Relaxed structures from a DFT study of B on In's site in InAl7N8 (Cm)

They can include metastable forms and reference structures, such as a clean host or a free molecule. Learned potentials proposed many of the starting structures, and made any amorphous part.

A periodic cell (Al28BIn3N32, charge +1, net moment 1 μB), relaxed in HSE06 with forces of up to 0.10 eV/Å left:
64
Lattice="-5.0701 6.3149 5.4776 5.0701 6.3149 -5.4776 -5.1002 6.3149 -5.4806" pbc="T T T"
Al -0.03 11.124 -8.271
N -0.708 9.538 -7.49
Al -2.606 9.49 -7.322
Al -2.519 12.63 -7.298
N -0.596 12.63 -7.265
Al -2.606 15.77 -7.322
N -2.89 6.315 -5.472
Al -0.062 6.315 -5.464
N 1.857 6.315 -5.454
B 4.578 6.316 -5.457
N -3.16 9.483 -5.46
In -0.012 9.519 -5.489
N 2.115 9.45 -5.462
In -5.107 12.63 -5.471
N -2.992 12.63 -5.469
N -3.16 15.777 -5.46
Al -0.016 12.63 -5.399
N -5.672 7.634 -4.692
N -5.672 17.625 -4.691
Al 2.52 7.85 -4.555
N -0.687 7.798 -4.503
Al -2.572 7.931 -4.516
N -5.731 10.867 -4.482
Al -2.545 11.067 -4.509
Al -2.545 14.193 -4.509
N -5.731 14.393 -4.482
N -0.656 11.189 -4.376
Al -5.1 7.821 -2.794
N -3.194 4.72 -2.721
Al -0.016 4.757 -2.747
N 1.919 4.762 -2.743
N -3.194 7.91 -2.721
Al -0.016 7.874 -2.747
N 1.919 7.868 -2.743
Al -5.091 11.01 -2.731
N -3.161 11.051 -2.693
N -3.161 14.209 -2.693
Al -5.091 14.25 -2.732
Al -0.005 11.083 -2.607
N -0.704 6.315 -1.964
N -5.779 9.407 -2.013
Al -7.601 12.63 -1.87
Al -2.502 3.161 -1.824
N -0.58 3.172 -1.821
Al -2.596 6.315 -1.829
Al -2.502 9.468 -1.824
N -0.58 9.459 -1.821
N -5.679 12.63 -1.843
Al -2.609 12.63 -1.773
N -0.615 12.63 -1.51
Al -0.007 3.069 -0.007
N -3.124 6.315 0.036
In -5.082 9.426 -0.011
N -2.955 9.495 0.015
Al -0.007 9.562 -0.006
Al -2.55 11.095 0.923
Al -2.521 4.716 0.961
Al -2.521 7.914 0.961
Al -7.642 11.014 0.962
N -5.757 11.147 0.975
N -5.726 7.756 1.102
N -3.167 4.747 2.773
N -3.166 7.884 2.773
Al -5.075 7.862 2.871

A periodic cell (Al28BIn3N32, charge +1, net moment 1 μB), relaxed in DD-RSH-CAM with forces of up to 0.17 eV/Å left:
64
Lattice="-5.0701 6.3149 5.4776 5.0701 6.3149 -5.4776 -5.1002 6.3149 -5.4806" pbc="T T T"
Al -0.029 11.125 -8.27
N -0.709 9.539 -7.493
Al -2.605 9.491 -7.324
Al -2.519 12.63 -7.297
N -0.596 12.63 -7.264
Al -2.605 15.769 -7.324
N -2.878 6.315 -5.473
Al -0.058 6.315 -5.461
N 1.859 6.315 -5.455
B 4.57 6.316 -5.458
N -3.158 9.482 -5.46
In -0.014 9.517 -5.487
N 2.115 9.451 -5.462
N -2.99 12.63 -5.469
N -3.158 15.778 -5.461
Al -0.016 12.63 -5.395
N -5.677 7.634 -4.691
N -5.677 17.625 -4.69
Al 2.516 7.851 -4.555
N -0.687 7.795 -4.502
Al -2.567 7.933 -4.513
N -5.732 10.864 -4.481
Al -2.544 11.068 -4.508
Al -2.543 14.192 -4.508
N -5.732 14.396 -4.481
N -0.657 11.191 -4.373
Al -5.1 7.819 -2.793
N -3.194 4.721 -2.721
Al -0.017 4.758 -2.748
N 1.918 4.762 -2.742
N -3.194 7.909 -2.721
Al -0.017 7.872 -2.748
N 1.918 7.868 -2.742
Al -5.092 11.008 -2.733
N -3.162 11.05 -2.693
N -3.163 14.21 -2.694
Al -5.092 14.252 -2.733
Al -0.005 11.081 -2.607
N -0.704 6.315 -1.966
N -5.779 9.405 -2.016
Al -7.598 12.63 -1.876
Al -2.502 3.161 -1.823
N -0.581 3.172 -1.821
Al -2.595 6.315 -1.829
Al -2.502 9.469 -1.823
N -0.582 9.458 -1.821
N -5.679 12.63 -1.842
Al -2.614 12.63 -1.773
N -0.619 12.63 -1.513
Al -0.007 3.068 -0.009
N -3.122 6.315 0.037
In -0.008 6.315 0.009
In -5.084 9.428 -0.009
N -2.955 9.494 0.015
Al -0.007 9.562 -0.008
Al -2.554 11.094 0.923
Al -2.519 4.713 0.961
Al -2.52 7.917 0.961
Al -7.637 11.012 0.965
N -5.757 11.15 0.976
N -5.727 7.754 1.104
N -3.166 4.746 2.773
N -3.166 7.885 2.773
Al -5.075 7.864 2.871

A periodic cell (Al28BIn3N32, charge +1, net moment 1 μB), relaxed in DD-RSH-CAM with forces of up to 0.13 eV/Å left:
64
Lattice="-5.0701 6.3149 5.4776 5.0701 6.3149 -5.4776 -5.1002 6.3149 -5.4806" pbc="T T T"
Al -0.016 11.117 -8.262
N -0.72 9.551 -7.471
Al -2.607 9.515 -7.326
Al -2.517 12.63 -7.313
N -0.595 12.63 -7.266
Al -2.607 15.744 -7.326
N 1.841 6.315 -5.456
Al -5.094 9.379 -5.481
N 2.117 9.432 -5.467
N -3.155 9.491 -5.468
In -0.019 9.49 -5.474
In -5.1 12.63 -5.479
N -2.983 12.63 -5.474
N -3.155 15.768 -5.468
Al -5.094 15.88 -5.481
B -5.024 6.314 -5.388
N -3.35 6.315 -5.449
Al -0.103 6.315 -5.4
Al -0.021 12.63 -5.404
N -5.598 7.662 -4.659
N -5.597 17.597 -4.66
Al 2.613 7.829 -4.58
N -0.756 7.787 -4.497
Al -2.655 7.882 -4.539
N -5.746 10.871 -4.503
Al -2.541 11.063 -4.52
Al -2.541 14.196 -4.52
N -5.746 14.388 -4.503
N -0.653 11.183 -4.375
Al -0.027 4.761 -2.757
N 1.919 4.77 -2.772
Al -5.086 7.827 -2.785
Al -0.027 7.869 -2.757
N 1.919 7.86 -2.772
Al -5.167 10.968 -2.755
Al -5.167 14.292 -2.755
N -3.186 4.718 -2.706
N -3.186 7.911 -2.706
N -3.216 11.033 -2.713
N -3.216 14.226 -2.713
Al 0.048 11.045 -2.638
N -0.699 6.315 -1.963
N -5.79 9.393 -1.994
Al -2.5 3.164 -1.823
N -0.579 3.164 -1.827
Al -2.591 6.315 -1.829
Al -2.5 9.465 -1.823
N -0.579 9.465 -1.827
Al -7.668 12.629 -1.789
N -5.661 12.63 -1.811
Al -3.096 12.63 -1.805
N -0.234 12.629 -1.493
N -3.131 6.315 0.034
In -5.089 9.454 0.004
N -2.953 9.512 0.011
Al -2.523 4.71 0.943
Al -2.523 7.92 0.943
Al -7.725 11.062 0.938
Al -2.457 11.116 0.898
N -5.826 11.157 0.981
N -5.722 7.761 1.103
N -3.124 4.736 2.767
Al -5.022 7.899 2.84
N -3.124 7.894 2.767
